DFT results

PBEsol ΔSCF on r²SCAN+rVV10 geometries run on a-HfO₂ with F coverage of 6.7 nm⁻², surface Hf atom (bonded to 2 O and 5 F; 1.9 Å below the adsorbate-free surface's top heavy atom) beside intact adsorbed HfCl4, at a coverage of 0.84/nm² (remark: its lab check passed, but had no case like this; one small patch, and a learned potential made the glass; the surface is metastable, as it has a lower form; its calibration, in a metal, may not carry over; a bond of the surface opens; less sure for a transition metal in a compound) finished: binding energy E_b of the hafnium 4f7/2 level with respect to the vacuum level of the surface without adsorbates (calibrated to one measured line) = 23.05 eV